Formula, Symmetry, System, Theory, Remark, Result, measured
a shorted capacitor of polar (Pca21) HfO2 (111) between Ru(0001) electrodes, -, "6 cation planes thick, hcp Ru strained to fit the film, abrupt single-domain model, polarization counted from cubic fluorite, with 1/2 O removed for each outermost cation at its top interface, polarized toward the top interface", PBEsol on r²SCAN+rVV10 geometries, not checked against measurements, shift of the top interface's electron barrier from the stoichiometric interface's -0.42 eV, -
(101)-oriented alpha-cristobalite SiO₂ with 4.9 Q3 Si-OH surface sites per nm², -, "band of the Si-O stretch of OH bonded to Hf and Si (one mode per cell) at the reacting site after the step O-Hf(OMe)3* → O-HfH(OMe)2* + H2C=O (earlier: Hf(OMe)4 monomer binds at O-H and loses OMe as MeOH), in-plane cell area of 1.6 nm²", PBEsol, not checked against measurements; another conformer than in r2SCAN+rVV10; the product may have lower forms, "infrared intensity (per cell, field normal to the surface) 54 km/mol", -
clean Ir(111), -, "band of the Mo-Cl stretch of Cl bonded to Mo (one mode per cell) at the reacting site after the step MoO2Cl2 → MoO2Cl* + Cl*, in-plane cell area of 1.0 nm²", r²SCAN+rVV10, the product may have lower forms, mean length of the stretching bonds 2.256 Å; Cartesian force constant between the bond's two atoms (along the bond) 14.6 eV/Å²; share of the named motion in the band 78 %, -
TaC, Fm3̄m, "unsupported (110) film with a thickness of 0.47 nm, made, number of atomic layers: 3, T: 300 K, transport axis: [001]", PBEsol on rescaled r²SCAN geometries, not checked against measurements, ballistic conductance per width (Fermi level shifted by -0.2 eV) 4.55 G₀/nm; ballistic conductance per width (Fermi level shifted by -0.1 eV) 4.12 G₀/nm; ballistic conductance per width (Fermi level shifted by +0.1 eV) 3.75 G₀/nm; ballistic conductance per width (Fermi level shifted by +0.2 eV) 3.66 G₀/nm, -
wurtzite BeO, P63mc, Ir on Be's site, HSE06, "spin-orbit coupling matters here, and is left out; less sure for a partly filled d or f shell; an unsure finite-size correction; the host's gap may be too narrow", transition level above valence band (-3/-5) 8.32 eV; transition level below conduction band (-3/-5) 1.25 eV, -
4H-SiC, -, "substitutional F on the C site next to a C vacancy, hexagonal and quasi-cubic C sites, net spin 1 μB at charge +2 and 0 μB at charge +1, metastable configuration at charge +2", HISS, it has rearranged away from the named sites, mass-weighted displacement ΔQ between the charge states (+2/+1) 2.18 amu^½ Å; largest displacement of an atom between the charge states (+2/+1) 0.25 Å, -
(21̄1̄0)-oriented Co surface, P6₃/mmc, "non-reconstructed, misoriented from (101̄0), terraces capped by a narrowly spaced plane pair, energetically preferred edge termination at the PBEsol level, its lowest-coordination site being Co with 7 nearest neighbors", LDA on rescaled PBEsol geometries, not checked against measurements, surface energy 3.25 J/m², Co (Fm-3m): mean surface energy 1.95 J/m² (solid at melting point)
HfF₄(100) surface, -, "ligand transfer F* + CCl4 → Cl* + CFCl3, which hands Cl to a top Hf atom (originally bonded to 6 F), surface area of 1.52 nm² per cell", transition-state theory on ωB97M-V//r²SCAN+rVV10, r2SCAN+rVV10 missed its lab check on barriers; this method's largest rise lies between other states, "log10 of the rate of crossing the barrier in s⁻¹ (from the gas at 1 Torr, per free site, 150 °C) 1.2; log10 of the rate of crossing the barrier in s⁻¹ (from the gas at 1 Torr, per free site, 250 °C) 1.2; log10 of the rate of crossing the barrier in s⁻¹ (from the gas at 1 Torr, per free site, 350 °C) 1.3; log10 of the rate constant of crossing the barrier in s⁻¹ (from the adsorbed state, 150 °C) 8.0; log10 of the rate constant of crossing the barrier in s⁻¹ (from the adsorbed state, 250 °C) 8.9; log10 of the rate constant of crossing the barrier in s⁻¹ (from the adsorbed state, 350 °C) 9.5", -
TiN(100) after 2.8 per nm² N-to-3 Cl replacements on the bare surface, -, "recoil ejection of TiCl2 from the surface, Ti at z_top − 2.69 Å (z_top = highest atom), TiCl₂ kicked as one unit along the outward normal with its shared ligands, bonded to the surface via 3 Ti-N and 5 Cl-Ti, A = 0.71 nm², T = 0 K, 11.29 eV recoil, single trajectory", r²SCAN molecular dynamics, -, kinetic energy of the TiCl2 along the normal (at 13.69 fs) 9.38 eV; kinetic energy of the TiCl2 along the normal (at 27.9 fs) 6.95 eV; kinetic energy of the TiCl2 along the normal (at 43.75 fs) 4.99 eV; kinetic energy of the TiCl2 along the normal (at 60.03 fs) 3.72 eV; kinetic energy of the TiCl2 along the normal (at 84.21 fs) 2.80 eV; kinetic energy of the TiCl2 along the normal (at 108.21 fs) 2.46 eV, -
amorphous In-Ga-Zn-O (In:Ga:Zn = 3:2:1), -, "O atom (bonded to 2 In and 1 Ga; 2.77 Å from the defect) (the higher in coupling of 2 such) at an O vacancy (charge +2; the missing O was bonded to 2 In and 1 Ga; nearest metals Ga at 2.1 Å, In at 2.4 Å, In at 2.4 Å, In at 3.5 Å and Ga at 3.7 Å)", HSE06 on r²SCAN geometries, such values missed their lab check; a learned potential made the glass, quadrupole coupling C_Q of ¹⁷O 5.64 MHz, -
P63mc AlN containing 3.0×10²¹ cm⁻³ of Te_N substitutional defects (6.25% of N sites), -, "periodically doped with neutral impurities, r2SCAN cell parameters from before doping, excluding SOC", LAK on r²SCAN geometries, not checked against measurements; the structure may be peculiar to so small a cell, shift on doping of the lowest level into which the valence band edge splits (majority spin) -0.870 eV; spectral weight of the lowest level into which the valence band edge splits (majority spin) 35 %; shift on doping of the second-lowest level into which the valence band edge splits (majority spin) 0.493 eV; spectral weight of the second-lowest level into which the valence band edge splits (majority spin) 56 %, -
the reaction cyclo[CH(CH2CH3)CH2CH2CH2CH2]* → cyclo[C(CH2CH3)CH2CH2CH2CH2]* + H* on Al-terminated Ni2Al3(10-11), -, -, harmonic transition-state theory on rev-vdW-DF2, this method missed its lab check on barriers, "log10 of the forward rate constant in s⁻¹ (200 °C) -2.2; log10 of the forward rate constant in s⁻¹ (300 °C) 0.3; log10 of the forward rate constant in s⁻¹ (400 °C) 2.1; log10 of the backward rate constant in s⁻¹ (300 °C, per site at unit coverages) -2.0; log10 of the reaction probability per collision from the gas (300 °C) -11.3", -
Ti₅Si₃, P6₃/mcm, "Sb impurity, element-rich limits at μi = μi(pure element) or where a vacancy formation energy reaches zero, other compounds neglected", PBEsol on r²SCAN geometries, not checked against measurements, "equilibrium activation energy of diffusion as an interstitial, from its most stable site (Ti-rich) 4.64 eV; equilibrium activation energy of diffusion as an interstitial, from its most stable site (Si-rich) 3.03 eV", -
wurtzite AlN with Zn on 16.7% of the cation sites and Zr on 16.7% of the cation sites, -, "(0001) film at +2% biaxial strain, one quasi-random Al32Zn8Zr8N48 cell", r²SCAN+rVV10, -, mean bond length of N 1.954 Å, -
(111)-oriented bixbyite In₂O₃ with a bare surface, -, "F atom (in F5W; bonded to W; F-W 1.88 Å) of reacted WF6 (split into F5W (on In and O) and F (on In)), adsorption density 0.56 nm⁻²", HSE06 ΔSCF on r²SCAN+rVV10 geometries, "its lab check passed, but had no case like this; other products may be lower; less sure, as electrons probably drifted into a level that the hole pulls down", "core-level F 1s binding energy (from the vacuum level of the adsorbate-free surface, calibrated to one measured line) 690.36 eV", -
amorphous ternary oxide containing gallium and zinc in a mole ratio of 1 to 1, -, "O atom (bonded to 1 Ga and 2 Zn; 3.38 Å from the defect) at interstitial H (charge -1; as a hydroxyl; nearest metals Zn at 2.2 Å, Zn at 2.4 Å, Ga at 2.5 Å, Ga at 3.0 Å and Ga at 3.0 Å)", r²SCAN, such values missed their lab check; a learned potential made the glass; metals trap two of the electrons; includes a lasting rearrangement of the glass, quadrupole coupling C_Q of ¹⁷O 4.94 MHz; field-gradient asymmetry η 0.56, -